According to GGA-PBEsol, rutile nickelous fluoride (P4_2/mnm, no. 136) has an incompressibility of 127 GPa. Experimentally, NiF2 (P42/mnm) has a bulk modulus of 120.71 GPa (rutile, 300 K, adiabatic, Hill average from single-crystal elastic constants, ultrasonic pulse).